Simulation summary

formula  symmetry  system  theory  calculated band gap [eV]  observed
LaPdIn  P-6m2  -  HSE  0.0  -
TiIrCuIn  F-43m  +1.6% biaxial strain in the (111) plane  LDA  0.0  -
AgSb2Br12  P-1  -1.2% (001) biaxial strain  HSE06+D3(BJ)  0.0  -
Ta4VMn5  P4/mmm  +2% (001) biaxial strain  LDA  0.0  -
LuGaSn2  P4/nmm  -  r²SCAN  0.0  -
ordered Cd0.75Hg0.25Te  R3m  -  HSE  0.9  Cd0.75Hg0.25Te (alloy, F-43m): optical gap 1.03 eV (film, electrodeposited, annealed at 300 C, optical absorption)
HgSe2  Fm-3m  -  OFR2  0.0  -
ordered In0.5Ga0.375Al0.125As  P-4m2  at the lattice parameters of In4Ga3AlSb8  HSE  0.0  -
Ti2Te  C2/m  -  HSE  0.0  -
ordered Ba0.5Sr0.5ZrO3  Pmm2  at the lattice parameters of BaSrTi2O6  r²SCAN  4.2  -
NbRuCoAl  Pmmm  -  BEEF-vdW  0.0  -
MnBO3  R-3c  at the lattice parameters of YbBO3  HSEsol  0.0  -